FeCo3Ru4Ni6 (space group Pm) was studied in HSE06 hybrid DFT (remark: doubtful: the cell isn't fully relaxed), where its DOS near E_F (about ±0.4 eV) equals 0.385 states/eV per atom, its degree of spin polarisation around E_F equals -24.92 % and its maximum local spin moment equals 3.345 μ_B.

Within HISS+SOC, InBiSe2 (space group Pm) is found to have a DOS near E_F (about ±0.4 eV) of 0.212 states/eV per atom.

Within rev-vdW-DF2, Pt3NiTe8 (space group R-3m) is found to have a DOS near E_F (about ±0.4 eV) of 0.453 states/eV per atom.

Within DFT (PBEsol), Pt7Ni5 (space group Pmm2) ((010) biaxial strain, ε = -1%) is found to have a DOS near E_F (about ±0.4 eV) of 1.442 states/eV per atom, a degree of spin polarisation around E_F of -38.06 %, a maximum local spin moment of 0.796 μ_B, a strain energy per atom of 3.081 meV per atom and an average of the two in-plane principal stresses (tension taken as positive) of -3.496 GPa.

rhombohedral LaCuO3 was studied in HSE06 hybrid DFT, where its DOS near E_F (about ±0.4 eV) equals 0.178 states/eV per atom.

LaCuSb2O7Cl (space group P4/mmm) was studied in revTPSS, where its DOS near E_F (about ±0.4 eV) equals 0.269 states/eV per atom, its degree of spin polarisation around E_F equals -37.96 % and its maximum local spin moment equals 0.639 μ_B.

Within DFT (PBEsol), IrGe4 (space group P3_121) (+2% [11-20] uniaxial strain, lateral dimensions fixed) is found to have a DOS near E_F (about ±0.4 eV) of 0.248 states/eV per atom, a strain energy per atom of 4.016 meV per atom and a σ_uniaxial (tensile > 0) of 3.659 GPa.

MnP-type IrSi (space group Pnma) was studied in HSE06 hybrid DFT, where its DOS near E_F (about ±0.4 eV) equals 0.306 states/eV per atom.